crystal & symmetry & method & remark & formation energy [eV/atom] \\
\hline
orthorhombic Ba2CuZn & Amm2 & HSE06 & doubtful: it includes the strain energy of another functional's geometry & -0.07 \\
orthorhombic AgO2Rb & Cmcm & MACE-MPA-0 (machine-learned potential) & - & -0.80 \\
W4Re3MoSn4 & Amm2 & HSE06 & doubtful: it includes the strain energy of another functional's geometry & 0.08 \\
Co5Ni & P-62m & r²SCAN & - & -0.02 \\